Simulation summary

formula & symmetry & case & method & remark & work function [eV] \\
\hline
ZrTi4N5 & Immm & (001) surface, 7.6 Å film & r2SCAN & - & 2.91 \\
Ni2Ag3 & C2/m & (100) surface, 3.8 Å film & PBEsol & - & 4.55 \\
vanadium molybdenum nitride VMoN$_{2}$ & #164 & (10$\bar{1}$0)-oriented surface, film 7.2 angstroms in thickness & PBE & - & 4.42 \\
NbTiO4 & I-4m2 & (100) surface, 3.9 Å film & HSE03 & doubtful: this k-mesh is coarse for a metal & 3.86 \\